Simulation summary

compound	space group	system	theory	result	experiment
C6NbTa5	Pmmm, no. 47	(001) plane strained biaxially by +3%	PBE	lattice constant a 3.257 angstrom; unit-cell edge length b 4.617 angstrom; unit-cell parameter c 9.354 angstrom; ρ 12.63 g/cm³; mean nearest-neighbour (NN) spacing 2.250 angstrom; min. C–1NN distance 2.243 angstrom	-
SrHfZn2	P4/mmm	+1% uniaxial strain along [001]	PBE	lattice constant a 3.465 angstrom; unit-cell parameter c 7.526 angstrom; ρ 7.292 g/cm³; mean nearest-neighbour (NN) spacing 2.987 angstrom; min. Zn–1NN distance 2.868 angstrom; d_max from Zn to its first coordination shell 2.982 angstrom	-
Zn2SnGeO6	R3	-	PBEsol	lattice constant a 5.153 angstrom; unit-cell parameter c 13.57 angstrom; ρ 6.673 g/cm³; mean nearest-neighbour (NN) spacing 1.942 angstrom	-
tetragonal Fe2As	P4/nmm	-0.75% biaxial strain in the (001) plane	PBE	lattice constant a 3.643 angstrom; unit-cell parameter c 5.819 angstrom; ρ 8.027 g/cm³; mean nearest-neighbour (NN) spacing 2.401 angstrom; min. As–1NN distance 2.392 angstrom; d_max from As to its first coordination shell 2.593 angstrom	unstrained Fe2As (Cu2Sb type, P4/nmm): a = 3.63, c = 5.97 Å
BiCa3O7Ta	I4mm, no. 107	-	PBE+D3(BJ)	lattice constant a 3.859 angstrom; unit-cell parameter c 26.09 angstrom; ρ 5.318 g/cm³; mean nearest-neighbour (NN) spacing 2.102 angstrom	-
GeO8Si3	Cmmm, no. 65	-	PBE	lattice constant a 6.046 angstrom; unit-cell edge length b 6.098 angstrom; unit-cell parameter c 5.500 angstrom; ρ 4.666 g/cm³; mean nearest-neighbour (NN) spacing 1.791 angstrom	-
Ba2OTe	P3m1, no. 156	pressure: 3 GPa	PBE	lattice constant a 4.465 angstrom; unit-cell parameter c 8.401 angstrom; ρ 4.788 g/cm³; mean nearest-neighbour (NN) spacing 2.736 angstrom; min. Te–1NN distance 3.191 angstrom; d_max from Te to its first coordination shell 3.237 angstrom	-
CNTi2	P4/mmm, no. 123	pressure: 6 GPa	PBEsol	lattice constant a 2.982 angstrom; unit-cell parameter c 4.222 angstrom; ρ 5.383 g/cm³; mean nearest-neighbour (NN) spacing 2.109 angstrom; min. N–1NN distance 2.109 angstrom; d_max from N to its first coordination shell 2.111 angstrom	-